We ran HSE06 ΔSCF on r2SCAN+rVV10 geometries on a C atom (in C12H21O5Ti; bonded to 3 H and C; C-C 1.51 Å; one of 4 alike) of the adsorbed product of the step O-Ti(C5Me5)(OMe)2* + O3 → O-Ti(OMe)2(C5Me5O3)* (earlier: Ti(C5Me5)(OMe)3 binds at O-H and loses OMe as MeOH) on SiO2(101) (α-cristobalite, single SiOH: 4.9 nm⁻²) (adsorbed at a surface density of 0.61 × 10¹⁴ per cm²) (remark: its lab check passed, but had no case like this; the product may have lower forms) and found that its E_B(C 1s) (adsorbate-free surface E_vac = 0, calibrated to one experimental line) is 290.28 eV.
When interstitial oxygen near the interface between amorphous Al2O3 and the underlying amorphous SiO2 (0.3 Å into the amorphous SiO2 from interface 2, bonded to 1 Al + 1 O + 1 Si at charge 0, bonded to 3 Al at charge -2, Fermi level at the VBM of amorphous Al2O3, against O2 molecules) is calculated with HISS (remark: one site in one model; its depth differs with its charge; not checked against measurements), the formation energy (q = -1) is 4.24 eV and the formation energy (q = -2) is 6.31 eV.
When vacancy-mediated migration of Cd in cubic RuSi (ruthenium monosilicide) [Pm-3m] (substitutional on the Si site, paired with a Si vacancy, chemical potentials limited by the elemental phases or spontaneous vacancy formation, competing compounds neglected) is calculated with RPBE on r2SCAN geometries (remark: the same calculation in r2SCAN missed its lab check; may not be converged with the cell's size; diffusion in real samples may be far faster), the E_a for diffusion, equilibrium c_v, Ru-rich is 2.02 eV and the E_a for diffusion, equilibrium c_v, Si-rich is 2.49 eV.
When the etch step (*Ge)3GeCl + Cl2(g) → (*Ge)2GeCl2 + *GeCl (Cl2 breaking the Ge-Ge back bond) on H-terminated Ge(111) (one H per surface Ge atom) (simulation box with 1.25 nm² in-plane area) is calculated with rev-vdW-DF2//r2SCAN+rVV10 (remark: r2SCAN+rVV10 missed its lab check on barriers; a lower path may exist), the intrinsic activation barrier (referenced to the adsorbed reactants) is 0.61 eV, the saddle-point energy relative to the separated-reactant asymptote is 0.33 eV and the overall forward barrier (maximum energy rise between any two states in reaction order) is 0.61 eV.
We ran rev-vdW-DF2 on an ordered monolayer of C6H6O (R-OH → RO* + ½ H2, R = phenyl) on bare Ta(110) (5.21 molecules per nm², 2 per cell) (remark: this kind of calculation missed its lab check; such changes were mostly too negative) and found that its work function shift ΔΦ on coating is -2.01 eV.
When an O-vacancy–H complex near the interface of HfO2 on SiO2 on Si(001) (model 2) (a-SiO2 region, 2.6 Å from interface 1 (top face of Si(001) facing SiO2)) is calculated with DFT-HSE06 (remark: one site in one model; not checked against measurements), the H binding energy at fixed charge state q = +1 (free-atom reference, positive = bound) is 4.18 eV, the H binding energy at fixed charge state q = 0 (free-atom reference, positive = bound) is 2.58 eV, the dissociation energy to release a free H atom with the Fermi level at the VBM of Si (positive if bound) is 2.92 eV, the binding energy relative to an isolated H atom with the Fermi level at Si midgap (positive = bound) is 2.58 eV and the H detachment energy to a free atom (electron chemical potential at the Si conduction band bottom, positive if bound) is 2.82 eV.
When Li incorporated on the Mg sublattice (Li_Mg) in orthorhombic MgZnO2 [Pmc2_1] (alloy with an ordered atomic arrangement) is calculated with r2SCAN with HSE06 band edges (remark: a further charge may be stable; this method missed its lab check), the maximum stable charge state, q_max is 0.00 e and the lowest stable defect charge state is -1 e.
When a cluster of 6 tin atoms on an octahedrally coordinated (1T) SnS2 monolayer (lowest-energy geometry found, no chemical reaction with the support) is calculated with rev-vdW-DF2 (remark: the same calculation in r2SCAN+rVV10 missed its lab check), the cluster binding energy per atom vs. separated adatoms on the surface (positive = bound) is 0.10 eV, the ΔE for detaching one adatom to infinite separation on the surface is 0.49 eV, the dissociation energy into adsorbed 4-atom and 2-atom clusters is 0.66 eV and the dissociation energy into adsorbed 3-atom and 3-atom clusters is 0.76 eV.